Computed values

## monoclinic C14H15NO4 (C2/c)
r2SCAN+rVV10 results
ΔE_f: -0.33 eV/atom